Simulation summary

Hf3TiO8 (P2/m), at 3 GPa by LAK => hole mass (harmonic mean over directions) 1.982 m_e
MgSc4CdAl2 (R-3m), -3% biaxial strain in the (10-10) plane, other dimensions held by LDA => density of states within about 0.2 eV of the Fermi level 0.694 states/eV per atom, energy relative to the unstrained cell 23.79 meV/atom, mean in-plane stress, positive in tension -7.002 GPa
molybdenum monocarbide (MoC) (P6₃/mmc), on the lattice of MoN by PBE => density of states within about 0.2 eV of the Fermi level 0.344 states/eV per atom, mean Fermi velocity 4.363 10⁵ m/s
Ni2OTe (P3m1) by PBE (remark: doubtful: it includes the strain energy of another functional's geometry) => energy of formation -0.17 eV per atom
wurtzite SiGe (P63mc) by PBEsol => volume 21.5 Å³ per atom
CoSb₆Te₂ (P-62m) by rVV10 => volume 28.5 Å³ per atom
R8 tin, at 2.5 GPa by RPBE => density of states within about 0.2 eV of the Fermi level 0.213 states/eV per atom
CuPtCo (P3m1), +4.5% biaxial strain in the (0001) plane, other dimensions held by PBEsol => net moment 0.69 μB per atom
GaInS₃ (R3c) by PET-OMAD-S (machine-learned potential) => volume 19.9 Å³ per atom
Sn₇Si (P3m1), +0.75% biaxial strain in the (10-10) plane by GFN1-xTB (tight binding) => volume 32.8 Å³ per atom
NbMo₂N₃ (P-6) by WC => density of states within about 0.2 eV of the Fermi level 0.806 states/eV per atom
AuPtMnCo₂Al₅ (Pm) by PET-OMat-S (machine-learned potential) => bulk modulus 139 GPa